Computed values

* C$_4$HfV$_3$ [R$\bar{3}$m, no. 166], neutral point defect Va$_\text{V}$ (site 1 of 2), 32-atom simulation cell, with respect to the elemental phases: SevenNet-0 (machine-learned potential) formation enthalpy 4.94 eV
* Pd$_3$Te$_2$ [Cmcm, no. 63]: PET-OMat-S (machine-learned potential) average volume per atom 20.2 Å^3/atom